Calculated properties

Crystal  Space group  Theory  Result
Zr6Rh2Au  I4/mcm  r2SCAN meta-GGA  ΔH$_f$ -0.54 eV/atom
Mn4Bi3Sb  P-6m2  r2SCAN meta-GGA  volumetric mass density 8.48 g/cc; energy relative to the most stable decomposition products 3 meV atom⁻¹; cohesive energy E$_c$ 2.88 eV/atom; Fermi-level density of states 0.38 per eV per atom
Ba2CuAlS4  I-4  HSE06 hybrid DFT  total magnetic moment per atom 0.00 μB/atom
In$_2$IrEuLi$_2$  Cmcm  r2SCAN meta-GGA  computed band gap 0.00 eV